orthorhombic Cu2SiTe3 (Imm2, no. 44)
functional: r2SCAN+SOC
density of states within about 0.2 eV of the Fermi energy: 0.117 states/eV per atom

rhombohedral Ti2GaC (R3m, no. 160), +1% strain applied along the [1-100] axis
functional: LDA
density of states within about 0.2 eV of the Fermi energy: 0.336 states/eV per atom
average v_F: 4.291 10⁵ m/s

orthorhombic WIr (Cmmm, no. 65), applied [001]–[100] shear of +4.5%
functional: LDA
density of states within about 0.2 eV of the Fermi energy: 0.741 states/eV per atom
average v_F: 4.065 10⁵ m/s

Mg4Pt2PdIn (R-3m), on the lattice of Mg4Pt2PdAg
functional: SOGGA11
density of states within about 0.2 eV of the Fermi energy: 0.274 states/eV per atom

hexagonal Fe2Si (P-62m, no. 189), pressure: 1.5 GPa
functional: WC
density of states within about 0.2 eV of the Fermi energy: 0.771 states/eV per atom
spin polarization near the Fermi level: -39.02 %
maximum spin magnetic moment on a single atom: 2.076 μB

orthorhombic Nb3GaN (Cmcm, no. 63)
functional: AM05
density of states within about 0.2 eV of the Fermi energy: 0.492 states/eV per atom

hexagonal CrB (P6_3/mmc, no. 194)
functional: r²SCAN
density of states within about 0.2 eV of the Fermi energy: 0.686 states/eV per atom
average v_F: 2.849 10⁵ m/s

hexagonal Ti3Co3GeSi2 (P-6, no. 174)
functional: LDA (VWN)
density of states within about 0.2 eV of the Fermi energy: 0.784 states/eV per atom